Computed values

tetragonal DyCuAl3 in I4mm, tetragonal / r²SCAN / volume: 17.9 Å3/atom
tetragonal BaMnAsF in P4/nmm, tetragonal / r²SCAN (remark: without scattering by spins) / a-axis lattice thermal conductivity at 300 K (r2SCAN, phonon BTE): 6.94 W m-1 K-1 / r2SCAN lattice thermal conductivity κL in the b direction at 300 K from the phonon Boltzmann equation: 6.94 W m-1 K-1 / lattice thermal conductivity along the c axis at 300 K (BTE, r2SCAN): 4.15 W m-1 K-1 / isotope-pure κph at T = 300 K, averaged over directions (BTE, r2SCAN): 6.02 W m-1 K-1 / lattice thermal conductivity along the most conductive direction at 300 K (BTE, r2SCAN): 6.94 W m-1 K-1
triclinic MnNbO4 in P-1, triclinic / r2SCAN+U / E_form: -2.60 eV/atom
trigonal LiNiGa in P-3m1, trigonal, (10-10) face, ISPIN = 1 / r²SCAN / surface energy: 1.02 J/m²
trigonal Co7Si6O12Cl14 in P3, trigonal / r2SCAN+U+rVV10 / maximum local magnetic moment: 2.66 μ_B / saturation magnetisation μ_0M_s: 0.00 T / energetic preference for ferromagnetism over the lowest-lying alternative ordering: -1 meV per magnetic atom
cubic magnesium telluride in F-43m, cubic / r2SCAN+rVV10, quasi-harmonic to first order / mean linear thermal expansion coefficient at 300 K from r2SCAN: 5.2 ×10⁻⁶ K⁻¹ / mean αL (r²SCAN, 300–1000 K): 5.9 ×10⁻⁶ K⁻¹ / mode-averaged Grüneisen parameter at 300 K calculated with the r²SCAN functional: 0.52 / r2SCAN thermal pressure coefficient at 300 K: 0.60 MPa/K
rhombohedral magnesium orthotellurate in R-3, rhombohedral, temperature: 300, mass of: Mg, mass: 157.2 / Boltzmann equation in r2SCAN, with Mg's mass set to 157.2 / average lattice thermal conductivity at 300 K (BTE, r2SCAN) with the atomic mass of one element changed: 6.50 W m-1 K-1 / maximum directional κL at 300 K from the r2SCAN phonon Boltzmann transport equation with one element's mass modified: 6.73 W m-1 K-1 / minimum over directions of the lattice thermal conductivity κl at 300 K from r2SCAN Boltzmann transport with mass substitution on one element: 6.04 W m-1 K-1 / ratio of maximum to minimum directional lattice thermal conductivity at 300 K from the Boltzmann transport equation with r2SCAN and an altered atomic mass for one element: 1.11 / isotopically pure average lattice thermal conductivity at 300 K (r2SCAN, BTE, one element's mass changed): 6.62 W m-1 K-1 / r²SCAN BTE mode-averaged phonon linewidth normalized by frequency at 300 K with mass substitution on one element: 2.26 %
cubic LiMgAg6 in Fm-3m, cubic, (331) face / r²SCAN / surface energy: 1.01 J/m²